Computed values

Task: estimate the r2SCAN+rVV10 result for Sb4SiTe7 in P-3m1 (remark: has imaginary modes; without LO-TO splitting).
Answer: maximum zone-center phonon frequency (no LO-TO splitting) 232 cm⁻¹

Q: What does r2SCAN+U and HSE06 give for CrH₂P₃O₁₀ in P2₁/c?
A: The frequency of the strongest IR mode is 3338 cm⁻¹, the integrated IR intensity (strongest peak) is 2078 km/mol, the total IR intensity is 15072 km/mol and the highest polar longitudinal optical phonon frequency is 3496 cm⁻¹.

Task: estimate the HSE06 with spin–orbit coupling result for free holes in Sn₂Zn₂Sb₃As in C2.
Answer: Seebeck coefficient at 600 K and a carrier concentration of 1e+18 cm⁻³ 372 μV/K, Seebeck coefficient at 600 K and a carrier concentration of 1e+19 cm⁻³ 271 μV/K and Seebeck coefficient at 600 K and a carrier concentration of 1e+20 cm⁻³ 130 μV/K

Task: estimate the DFT (r2SCAN) result for Bi₂SrO₄ in I4₁.
Answer: NLO coefficient d_powder 1.72 pm/V, largest nonlinear optical coefficient d with fundamental and second harmonic polarised in the same direction 4.06 pm/V and Miller's ratio 0.038 pm/V